Calculated properties

formula  symmetry  system  method  result
tetragonal Ga2TeSe2  I41md  (101)-oriented surface, terminated by a half layer of Ga, with Te beneath and, on the other side, terminated by a half layer of Ga, with 3 Se beneath  r²SCAN+rVV10  mean surface energy 0.60 J/m²; filled surface states above valence top 0.61 eV; empty surface states below conduction bottom 1.31 eV; mean tensile surface stress averaged over directions 0.3 N/m
orthorhombic Gd4Mo4O11  Pbam  (110)-oriented surface, terminated by 2 Mo, with Mo2O2 beneath  r²SCAN+U  mean surface energy 1.59 J/m²; filled surface states above valence top 0.59 eV; empty surface states below conduction bottom 0.30 eV; mean tensile surface stress averaged over directions 0.4 N/m
tetragonal Hf4NiP  P4/mcc  (001)-oriented surface, NiP-terminated, with 4 Hf beneath and, on the other side, terminated by 4 Hf, with NiP beneath  r2SCAN  mean surface energy 2.04 J/m²; mean tensile surface stress averaged over directions 1.0 N/m
Sm2Zn6Ge3  P-62m  (11-21) surface, ending in half a plane of Zn over Ge and, on the other side, ending in half a plane of Zn over 4 Zn  r2SCAN  mean surface energy 1.08 J/m²; mean tensile surface stress averaged over directions 1.3 N/m
Ag3CrF7  Cm  (100) surface, ending in 2 F over F  r2SCAN  mean surface energy 0.20 J/m²; mean tensile surface stress averaged over directions 0.8 N/m
Mg2TiRh5B2  P4/mbm  (110) surface, ending in half a plane of Rh over B and, on the other side, ending in half a plane of Rh over Mg2Rh2B2  r2SCAN  mean surface energy 2.17 J/m²; mean tensile surface stress averaged over directions 0.7 N/m
tetragonal EuIrSi3  I4mm  (001)-oriented surface, terminated by a half layer of Eu, with Ir beneath and, on the other side, terminated by a half layer of Eu, with Si beneath  r2SCAN  mean surface energy 1.75 J/m²; mean tensile surface stress averaged over directions 1.0 N/m
monoclinic Y2Cr2C3  C2/m  (20-1)-oriented surface, C-terminated, with Cr beneath and, on the other side, Y-terminated, with C beneath  r2SCAN  mean surface energy 1.89 J/m²; mean tensile surface stress averaged over directions -0.7 N/m
hexagonal ScHfAu2Ga2  P-6m2  (10-10)-oriented surface, terminated by 2 Ga, with ScHf beneath and, on the other side, terminated by 2 Au, with ScHf beneath  r2SCAN  mean surface energy 1.89 J/m²; mean tensile surface stress averaged over directions 3.1 N/m
triclinic Ca4MgAl2Si3O14  P1  (100)-oriented surface, terminated by 2 Ca (out of 3 Ca), with O beneath and, on the other side, terminated by Ca (out of 3 Ca), with Ca beneath  r2SCAN  mean surface energy 1.13 J/m²; mean tensile surface stress averaged over directions -2.0 N/m
monoclinic cadmium formate dihydrate  P21/c  (100)-oriented surface, H-terminated, with O and H beneath and, on the other side, HO2-terminated, with C beneath  r²SCAN+rVV10  mean surface energy 0.33 J/m²; filled surface states above valence top 0.34 eV; empty surface states below conduction bottom 0.23 eV; mean tensile surface stress averaged over directions 0.1 N/m
orthorhombic diruthenium phosphide  Pnma  (100)-oriented surface, Ru-terminated, with Ru beneath and, on the other side, Ru-terminated, with 2 P beneath  r2SCAN  mean surface energy 2.20 J/m²; mean tensile surface stress averaged over directions 3.5 N/m
B20 cobalt monosilicide  -  (111)-oriented surface, terminated by a half layer of Si, with Co beneath and, on the other side, terminated by a half layer of Si, with 3 Co beneath  r2SCAN  mean surface energy 2.51 J/m²; mean tensile surface stress averaged over directions 1.7 N/m
hexagonal ZrAuGa  P-6m2  (10-11)-oriented surface, terminated by a half layer of Au, with Ga beneath and, on the other side, terminated by a half layer of Au, with Zr beneath  r2SCAN  mean surface energy 1.78 J/m²; mean tensile surface stress averaged over directions 0.9 N/m
hexagonal LaZn5  P6/mmm  (10-11)-oriented surface, LaZn2-terminated, with Zn beneath and, on the other side, Zn-terminated, with Zn and Zn beneath  r2SCAN  mean surface energy 1.21 J/m²; mean tensile surface stress averaged over directions 1.4 N/m
Ti2W5  R-3m  (0001) surface, ending in Ti over W and, on the other side, ending in W over W  r2SCAN  mean surface energy 3.17 J/m²; mean tensile surface stress averaged over directions 2.0 N/m
Mg2Cd3Se5  I-4m2  (001) surface, ending in half a plane of Cd over Se and Cd and, on the other side, ending in half a plane of Cd over Se, Mg, Se, Cd, Se and Mg  r²SCAN+rVV10  mean surface energy 0.61 J/m²; mean tensile surface stress averaged over directions 0.0 N/m
Ag2InGaS4  I-4  (110) surface, ending in S over AgIn and, on the other side, ending in AgGaS2 over S  r2SCAN  mean surface energy 0.45 J/m²; mean tensile surface stress averaged over directions 0.5 N/m
orthorhombic VIr2Al8  Immm  (011)-oriented surface, V-terminated, with Al beneath and, on the other side, Al-terminated, with Al and IrAl beneath  r2SCAN  mean surface energy 2.04 J/m²; mean tensile surface stress averaged over directions 0.3 N/m
hexagonal ScPtSn  P-62c  (0001)-oriented surface, terminated by a half layer of Pt, with 3 Sn beneath and, on the other side, terminated by a half layer of Pt, with Sc3Pt beneath  r2SCAN  mean surface energy 1.54 J/m²; mean tensile surface stress averaged over directions 0.7 N/m
Zn8TeSe7  F-43m  (100) surface, ending in half a plane of Zn over 4 Se and, on the other side, ending in half a plane of Zn over TeSe3  r2SCAN  mean surface energy 0.55 J/m²; mean tensile surface stress averaged over directions -0.2 N/m
orthorhombic hafnium titanate  Cmmm  (110)-oriented surface, O-terminated, with Ti beneath and, on the other side, O-terminated, with Hf beneath  r2SCAN  mean surface energy 1.24 J/m²; mean tensile surface stress averaged over directions 0.4 N/m
tetragonal NdCr4Al8  I4/mmm  (110)-oriented surface, terminated by 2 Al, with 2 Al and 2 Cr beneath and, on the other side, NdCr2-terminated, with 2 Al beneath  r2SCAN  mean surface energy 1.70 J/m²; mean tensile surface stress averaged over directions 0.8 N/m
monoclinic Cu2ZnGeTe3S  Cm  (110)-oriented surface, terminated by a half layer of Zn, with Te beneath  r²SCAN+rVV10  mean surface energy 0.56 J/m²; mean tensile surface stress averaged over directions 0.1 N/m
tetragonal LuCo2Ge2  I4/mmm  (001)-oriented surface, Lu-terminated, with Ge beneath and, on the other side, Ge-terminated, with 2 Co beneath  r2SCAN  mean surface energy 1.46 J/m²; mean tensile surface stress averaged over directions 0.0 N/m
ScAuGe  P63mc  (0001) surface, ending in half a plane of Sc over Au and, on the other side, ending in half a plane of Sc over Ge  r2SCAN  mean surface energy 1.44 J/m²; mean tensile surface stress averaged over directions 0.4 N/m
cobaltite (cobalt arsenic sulfide)  -  (001)-oriented surface, S-terminated, with Co beneath and, on the other side, As-terminated, with Co beneath  r2SCAN  mean surface energy 1.22 J/m²; mean tensile surface stress averaged over directions 0.0 N/m
Nb3Ir  Pm-3n  (111) surface, ending in 3 Nb over Ir and, on the other side, ending in Ir over 3 Nb  r2SCAN  mean surface energy 2.87 J/m²; mean tensile surface stress averaged over directions 3.1 N/m
tetragonal Mg6CrVO8  P4/mmm  (100)-oriented surface, Mg4O4-terminated, with Mg2CrVO4 beneath and, on the other side, Mg2CrVO4-terminated, with Mg4O4 beneath  r2SCAN  mean surface energy 0.92 J/m²; mean tensile surface stress averaged over directions 4.4 N/m
hexagonal Ce3AlTiS7  P63  (10-11)-oriented surface, AlS-terminated, with a half layer of S, a half layer of S and Ce beneath and, on the other side, terminated by a half layer of S, with a half layer of S and Ti beneath  r2SCAN  mean surface energy 0.78 J/m²; mean tensile surface stress averaged over directions 0.4 N/m
hexagonal Y3PdPt2In3  P-62m  (11-20)-oriented surface, terminated by 2 In, with PdPt2 beneath and, on the other side, In-terminated, with 2 Y beneath  r2SCAN  mean surface energy 1.32 J/m²; mean tensile surface stress averaged over directions 1.2 N/m
monoclinic Hf2Ta2C3  C2/m  (100)-oriented surface, C-terminated, with HfTa beneath and, on the other side, HfTa-terminated, with 2 C beneath  r2SCAN  mean surface energy 3.24 J/m²; mean tensile surface stress averaged over directions 0.8 N/m